## magnesium tin selenide Mg₂SnSe₃ [No. 71], substitutional Ga on the Sn site (Ga_Sn), 1 in 5
DFT (r2SCAN) results
substitution energy: 0.0 eV

## Ge₃Si₃N₈ [No. 174], substitutional O on the N site (O_N) (next to 2 Ge and 1 Si), 1 in 16
optB86b-vdW results
remark: doubtful: it includes the strain energy of another functional's geometry
substitution energy: -0.4 eV

## SnSi₃Ge₄ [No. 1], substitutional C on the Ge site (C_Ge) (site 1 of 4), 1 in 16
DFT (LDA) results
remark: doubtful: it includes the strain energy of another functional's geometry
substitution energy: 1.9 eV

## GeSi₉ [No. 160], substitutional Bi on the Ge site (Bi_Ge), 1 in 4
DFT (LDA) results
substitution energy: 1.6 eV

## hafnium titanium selenide HfTiSe₄ [No. 164], substitutional Sb on the Ti site (Sb_Ti), 1 in 4
DFT (LDA) results
remark: doubtful: it includes the strain energy of another functional's geometry
substitution energy: 3.2 eV

## indium gallium aluminum phosphide In₂GaAl₂P₅ [No. 8], substitutional S on the P site (S_P) (site 3 of 5), 1 in 15
MACE-MPA-0 (machine-learned potential) results
substitution energy: -0.3 eV

## Mo4S5Te3 [P3m1], Se substituting for S (site 1 of 5), 1 in 20
DFT (r2SCAN) results
remark: doubtful: it includes the strain energy of another functional's geometry
substitution energy: 0.2 eV

## In4AlN2Sb3 [Cm], Se substituting for Sb (next to 4 In), 1 in 9
DFT-PBE results
substitution energy: -1.3 eV

## Ga2TeSe [R3m], Cl substituting for Se, under -1.2% of biaxial strain in the (0001) plane (on the ordered crystal's own axes), 1 in 7
rev-vdW-DF2 results
substitution energy: 0.5 eV

## cubic ZrOS, substitutional Cl on the S site (Cl_S), 1 in 8
DFT-PBE results
substitution energy: 0.7 eV

## lithium chloride LiCl [No. 71], substitutional Se on the Cl site (Se_Cl), under +1.5% of biaxial strain in the (110) plane, 1 in 27
PET-OMat-S (machine-learned potential) results
substitution energy: 3.0 eV

## beta-Si₃N₄, substitutional S on the N site (S_N) (site 1 of 2), 1 in 16
DFT-PBE results
substitution energy: 4.9 eV

## SnSi₂CGe₂ [No. 156], substitutional As on the Ge site (As_Ge) (3-fold site), under -2% of biaxial strain in the (0001) plane (on the ordered crystal's own axes), 1 in 8
DFT (r2SCAN) results
substitution energy: 0.4 eV

## nickel sulfide Ni₃S₄ [No. 141], substitutional Ga on the Ni site (Ga_Ni) (6-fold site), 1 in 12
DFT (r2SCAN) results
remark: doubtful: it includes the strain energy of another functional's geometry
substitution energy: -0.2 eV

## tin germanide SnGe₃ [No. 160], substitutional As on the Ge site (As_Ge) (next to 1 Ge and 3 Sn), 1 in 21
DFT (r2SCAN) results
substitution energy: 0.2 eV

## sodium indium fluoride NaInF₄ [No. 166], substitutional Ca on the In site (Ca_In), 1 in 4
PET-OMat-S (machine-learned potential) results
substitution energy: -1.3 eV

## A-type Y2O3 [P-3m1], Sc substituting for Y, 1 in 18
DFT (r2SCAN) results
substitution energy: 0.4 eV

## osmium antimonide OsSb₂ [No. 58], substitutional Nb on the Os site (Nb_Os), 1 in 8
DFT-PBEsol results
substitution energy: 0.7 eV

## W₂MoGeSi₅ [No. 1], substitutional Pb on the Ge site (Pb_Ge), 1 in 4
DFT-PBEsol results
substitution energy: 3.1 eV

## tantalum vanadium carbide TaVC [No. 164], substitutional Zr on the vanadium site (Zr_V), 1 in 8
DFT-PBEsol results
substitution energy: 0.4 eV

## ferroelectric orthorhombic HfO₂, substitutional Cu on the Hf site (Cu_Hf), 1 in 8
DFT (r2SCAN) results
remark: doubtful: it includes the strain energy of another functional's geometry
substitution energy: 12.0 eV

## Al₆AsP₂Sb₃ [No. 8], substitutional Si on the As site (Si_As), 1 in 4
revPBE+D3(BJ) results
remark: doubtful: it includes the strain energy of another functional's geometry
substitution energy: 1.3 eV

## Li₅CuO₂S [No. 123], substitutional As on the S site (As_S), 1 in 4
SevenNet-0 (machine-learned potential) results
substitution energy: 2.4 eV

## BaSrAl₈ intermetallic [No. 12], substitutional In on the Al site (In_Al) (site 3 of 3), 1 in 24
DFT-PBE results
substitution energy: 0.0 eV

## Al₃BiAsSb [No. 156], substitutional Ga on the Al site (Ga_Al) (next to 1 As and 3 Sb), 1 in 12
TPSS results
remark: doubtful: it includes the strain energy of another functional's geometry
substitution energy: 0.1 eV

## B-type Sc₂O₃, substitutional N on the O site (N_O) (site 2 of 5), 1 in 18
DFT-PBE results
substitution energy: 5.4 eV

## ZrTiS₃Se [No. 156], substitutional P on the Se site (P_Se), 1 in 4
DFT (LDA) results
remark: doubtful: it includes the strain energy of another functional's geometry
substitution energy: 1.6 eV

## rhenium molybdenum oxide ReMoO₆ [No. 99], substitutional vanadium on the Mo site, 1 in 4
PET-OMAD-S (machine-learned potential) results
substitution energy: -0.3 eV

## Ba₂LaCu₂TaO₈ [No. 123], substitutional Ag on the Cu site (Ag_Cu), 1 in 4
DFT-PBEsol results
substitution energy: 1.1 eV

## YRu3AlSi [P-6m2], Ti substituting for Y, 1 in 6
DFT (r2SCAN) results
remark: doubtful: it includes the strain energy of another functional's geometry
substitution energy: 2.1 eV

## B2 YCu, substitutional Ag on the Cu site (Ag_Cu), 1 in 16
PET-MAD-S 1.6 (machine-learned potential) results
substitution energy: -0.1 eV

## cobalt nickel silicide Co₃Ni₂Si₁₀ [No. 2], substitutional Fe on the Ni site (Fe_Ni), 1 in 4
DFT-PBE results
remark: doubtful: it includes the strain energy of another functional's geometry
substitution energy: 0.5 eV